First-principles data

crystal  space group  case  method  remark  result
triclinic Ge$_{2}$ZnO$_{2}$BrCl  P$\bar{1}$  -  LDA  doubtful: it includes the strain energy of another functional's geometry  energy of mixing from Ge2ZnO2Cl2 and Ge2ZnO2Br2 in the C2/m structure 1.936 meV/atom
Th3P4-type Zr$_{3}$N$_{4}$  -  Li on the Zr site (LiZr), sublattice concentration 1/12  PBEsol  doubtful  net spin moment of the cell 0.149 μB; largest spin moment on one atom 0.011 μB
WMoSSe3  Pm  -  rev-vdW-DF2  -  hole mass (harmonic mean over directions) 0.928 m_e
orthorhombic SrCuBiS$_{3}$  Cmcm  neutral missing S atom (VS) (6-fold site), 36-atom supercell, referenced to the pure elements  r²SCAN  -  formation energy 2.76 eV
tetragonal CaInN  P4/nmm  -  r²SCAN+D3(BJ)  -  density of states within about 0.2 eV of the Fermi level 0.115 states/eV per atom
tetragonal La$_{2}$Rh$_{4}$AuAs$_{3}$  P$\bar{4}$m2  neutral Rh self-interstitial ($\mathrm{Rh_{i}}$), 30-atom supercell, referenced to the pure elements  PBEsol  -  formation energy 1.66 eV
orthorhombic HfTi$_{2}$GeO$_{8}$  Immm  (010) face, film thickness 9.7 Å  r²SCAN  -  ionization potential 7.56 eV
Al<sub>2</sub>GaInP<sub>4</sub>  No. 121  (100)-oriented surface, 5.6 Å thick  optB88-vdW  doubtful: it includes the strain energy of another functional's geometry  surface energy 1.05 J/m2
tetragonal Zr$_{4}$AuAs  P4/mcc  (101) face, film thickness 6.3 Å  r²SCAN  -  surface energy 1.65 J/m2
stannite Cu$_{2}$CdGeSe$_{4}$  -  Zn on the Cu site (ZnCu), sublattice concentration 1/8  r²SCAN  -  substitution energy -0.09 eV
tetragonal TaRhCoZn  I$\bar{4}$m2  (100) face, film thickness 4.0 Å  HSE12+SOC  -  density of states within about 0.2 eV of the Fermi level 0.339 states/eV per atom
CsMgTlF4  I4mm  -  HSE06+BSE  -  binding energy of the lowest direct exciton 1.107 eV; energy of the lowest bright exciton 4.551 eV; refractive index at 589 nm with excitons 1.800
tetragonal LaYCu$_{2}$O$_{2}$Te$_{2}$  P4mm  Br on the Te site (BrTe) (site 1 of 2), sublattice concentration 1/8  HSE06  -  computed widest gap near the Fermi level 1.280 eV; computed gap between filled and empty levels 0.000 eV
tetragonal Ti$_{2}$CuH$_{2}$  I4/mmm  -  PBEsol  -  formation energy -0.36 eV/atom
tetragonal Ta$_{5}$VMo$_{4}$  P4/mmm  (110) face, film thickness 9.0 Å  SevenNet-0 (machine-learned potential)  -  surface energy 2.60 J/m2
trigonal K$_{2}$IrF$_{6}$  P$\bar{3}$m1  neutral missing F atom (VF), 27-atom simulation cell  r²SCAN  -  mean outward shift of the defect site's first shell of neighbours -0.009 Å; largest shift of a host atom 0.407 Å